rev-vdW-DF2 with HSE06 band edges run on ordered In₀.₂₅Al₀.₇₅P [P-43m, cubic], Se on the P site, an ordered alloy, with the pure elements as reservoirs (remark: not checked against measurements) finished: formation energy with Fermi level in mid gap = -0.23 eV, most stable charge with Fermi level in mid gap = 1 e
r2SCAN ΔSCF on r2SCAN+rVV10 geometries run on bare θ-TaN(0001), ending in Ta, C atom (in C5HF6O2; bonded to H and 2 C, and to 2 Ta of the surface) of reacted hexafluoroacetylacetone (enol) (split into C5HF6O2 (on Ta) and H (on Ta)), coverage 1.12 per nm² (remark: not checked against measurements; the surface is metastable, as it has a lower form; other products may be lower) finished: core-level C 1s binding-energy shift (relative to C bonded to H and 2 C in gaseous Hhfac, after adding the adsorbate-free surface's work function) = -2.00 eV, initial-state part of the C 1s shift (relative to C bonded to H and 2 C in gaseous Hhfac, after adding the adsorbate-free surface's work function) = 0.98 eV, final-state (screening) part of the C 1s shift (relative to C bonded to H and 2 C in gaseous Hhfac, after adding the adsorbate-free surface's work function) = -2.98 eV
DLPNO-CCSD(T)/CBS//B3LYP-D4 plus ωB97M-V/SMD solvation run on Si–Ge bond oxidation in SiH₂(OH)-GeH₃ (SiGe model cluster) by aqueous ClO⁻, 3 further explicit waters, etchant at 1 mol/L, an alternative to the lowest path found, multistep oxidation (remark: this method missed its lab check; only the oxidant's O transfer was searched, and its Cl transfer may be much faster; ωB97M-V's barriers for Ge and SiGe are far above those from measured etch rates) finished: Gibbs energy barrier at 25 °C (largest rise from the reactants or any minimum reached first) = 40.8 kJ/mol
rev-vdW-DF2 run on OH-terminated α-cristobalite SiO₂(101) with 4.9 single Si-OH groups per nm², band of the bend of OH bonded to Si (mixed with the motion of the slab's own bonds; Si-O stretch of OH bonded to Si; the lower in wavenumber of 2 such; 2 modes per cell) at the reacting site after the step O-HfCl3* + HCOOH → O-HfCl2(O2CH)* + HCl (earlier: HfCl4 binds at O-H and loses Cl as HCl), 1.6 nm² cell (remark: such values missed their lab check in r2SCAN+rVV10; the product may have lower forms; less sure, as it couples to atoms that were held) finished: harmonic wavenumber (intensity-weighted mean) = 850 cm-1
PBEsol run on CuI [F-43m, cubic], in tension along [100], other stresses relaxed (remark: past the first instability in r2SCAN) finished: true tensile stress (at 45% tensile strain) = 14.5 GPa, true tensile stress (at 47.5% tensile strain) = 14.9 GPa, true tensile stress (at 50% tensile strain) = 15.3 GPa, true tensile stress (at 52.5% tensile strain) = 15.6 GPa, true tensile stress (at 55% tensile strain) = 15.8 GPa, true tensile stress (at 57.5% tensile strain) = 15.9 GPa
ωB97X-D3(BJ) run on intermediate formed when WBr₅ undergoes gas-phase ligand exchange with BCl₃ to yield WBr₄Cl and BBrCl₂, doublet, with both the old and the new bonds finished: W-Br distance (bond that the reaction breaks) = 2.62 Å, W-Br Mayer bond order (bond that the reaction breaks) = 0.59, B-Cl distance (bond that the reaction breaks) = 1.94 Å, B-Cl Mayer bond order (bond that the reaction breaks) = 0.82, W-Cl distance (bond that the reaction forms) = 2.53 Å, W-Cl Mayer bond order (bond that the reaction forms) = 0.54
DD-PBE0 on HSE06 geometries run on ordered Hf₀.₅Zr₀.₅O₂ [Pc, monoclinic], Sr-N pair (Sr(Hf)–N(O)), polar orthorhombic phase, Hf and Zr in alternate (001) planes, charge +2, spin 1/2, on the O site with 2 Hf and 1 Zr at a mean 2.11 Å, about C1 symmetry, nucleus: Zr with 6 O at 1.99 to 2.48 Å and 1 N at 2.23 Å, 2.23 Å from the atom with the most spin finished: quadrupole coupling eQVzz/h of ⁹¹Zr = 72.3 MHz, net spin on the atom (in its Voronoi cell) = 0.018 electrons
PBEsol run on bare Mo(110), band of the antisymmetric deformation of CH3 bonded to Mo and Si (the higher in wavenumber of 2 such; 2 modes per cell) at the reacting site before the step Cl* + SiMe3* → SiMe3Cl (earlier: SiMe3Cl dissociates at its bond to Cl), 1.1 nm² cell (remark: not checked against measurements) finished: infrared intensity (per cell, field normal to the surface) = 0.3 km/mol
r²SCAN run on W₂C [P-31m, trigonal], interstitial O atom, most stable site, O next to 4 W and 3 C, O taken from O2 gas (remark: not checked against measurements) finished: solution energy (without zero-point energy) = -0.50 eV, solution energy (with zero-point energy) = -0.44 eV
HSE06 run on alpha-Al₂O₃ [R-3c, rhombohedral], N-Ga pair (N(O)–Ga(Al)), charge 0, spin 1/2, about C1 symmetry, nucleus: Ga with 1 N at 1.89 Å and 5 O at 1.90 to 2.09 Å, part of the defect, 1.89 Å from the atom with the most spin finished: quadrupole coupling eQVzz/h of ⁶⁹Ga = -24.4 MHz, field-gradient asymmetry η = 0.62, net spin on the atom (in its Voronoi cell) = 0.003 electrons, net s spin on the atom (in its PAW sphere) = -0.005 electrons, net p spin on the atom (in its PAW sphere) = -0.004 electrons, net d spin on the atom (in its PAW sphere) = 0.007 electrons
r2SCAN on r2SCAN+rVV10 geometries run on hydroxylated monoclinic HfO2(-111), with 2.3 terminal OH and 2.3 bridging OH per nm², surface O atom (bonded to Hf, and to Co of the adsorbate; accepting an H bond from O; 0.1 Å below the adsorbate-free surface's top heavy atom) beside the adsorbed product of the step O-H* + CoCp2 → O-Co(C5H5)* + CpH, coverage 0.76 per nm² (remark: the product may have lower forms) finished: Bader charge of O (ground state) = -1.15 e
rev-vdW-DF2 run on solid Ca(C13H25N2)2 (C13H25N2 has SMILES CC(=CC(C)=NC(C)(C)C)[N-]C(C)(C)C), molecular crystal, space group P21/c, 4 formula units per primitive cell, hypothetical packing copied from the Sr analogue finished: mean Ca-N bond length = 2.349 Å, mean Ca-C bond length = 2.843 Å, shortest intermolecular H-H contact = 2.02 Å, shortest intermolecular C-H contact = 2.73 Å, shortest intermolecular C-C contact = 3.63 Å
PBEsol ΔSCF on r2SCAN+rVV10 geometries run on Ti(0001) (clean surface), C atom (in C5HF4O2; bonded to 2 F and C; one of 2 alike) of reacted hexafluoroacetylacetone (enol) (split into C5HF4O2 (on Ti), 2 × F (on Ti) and H (on Ti)), coverage 0.84 per nm² (remark: not checked against measurements; other products may be lower) finished: core-level C 1s binding-energy shift (relative to C bonded to 3 F and C in gaseous Hhfac, a mean over 2 such atoms, after adding the adsorbate-free surface's work function) = -5.91 eV
harmonic transition-state theory on RPBE//rev-vdW-DF2 run on the reaction cyclo[CH(SiCl)CHCHCHCH]* → cyclo[CH(Si)CHCHCHCH]* + Cl* on Si/Ti-terminated Ti5Si3(0001) (remark: the program warned about an electronic state) finished: log10 of the forward rate constant in s⁻¹ (200 °C) = 12.4, log10 of the forward rate constant in s⁻¹ (300 °C) = 12.4, log10 of the forward rate constant in s⁻¹ (400 °C) = 12.4, log10 of the backward rate constant in s⁻¹ (300 °C, per site at unit coverages) = 2.4
HISS run on B on C's site with added H near the interface of SiO2 on 4H-SiC(11-20), 2.2 Å into the 4H-SiC from interface 1 (remark: one site in one model; one charge is only metastable; the passivant doesn't stay bonded at the defect; the same calculation in HSE06 missed its lab check) finished: transition level above valence band of 4H-SiC (-1/-2) = 3.87 eV
rev-vdW-DF2 run on SiH₃OCH₃* dissociation into CH₃O* + SiH₃* on the silicon-terminated (210) surface of HfSi (b < c < a setting) finished: O-Si distance in the transition state (breaking bond) = 2.20 Å, magnitude of the transition state's imaginary frequency (rigid slab) = 168 cm-1, net Bader charge on the adsorbate in the transition state = -0.92 e, zero-point correction to the forward barrier = -0.05 eV